| compound | space group | case | functional | conductivity mass with 10¹⁹ electrons per cm³ at 300 K [mₑ] | complexity factor with 10¹⁹ electrons per cm³ at 300 K | peak power factor with electrons at 300 K for 10 fs [μW/(cm K²)] | peak power factor with electrons at 300 K for 10 fs along the best axis [μW/(cm K²)] | ratio of the best axis's peak power factor with electrons at 300 K to the worst axis's at that doping | conductivity mass with 10¹⁹ holes per cm³ at 300 K [mₑ] |
|---|---|---|---|---|---|---|---|---|---|
| BeP2N4 (beryllium phosphorus nitride) | I-4 | temperature: 300, doping: 19 | DFT-r2SCAN | 0.42 | 1.0 | 2.7 | 3.0 | 1.3 | 2.38 |
| Li3SbS4 (lithium thioantimonate) | I-42m | temperature: 300, doping: 19 | DFT-r2SCAN | 1.15 | 2.2 | 10.4 | 15.3 | 19.8 | 1.90 |
| potassium tantalum telluride (KTaTe2) | P6_3/mmc | temperature: 300, doping: 19 | DFT-r2SCAN | 0.63 | 13.1 | 38.2 | 42.3 | 1.2 | 0.58 |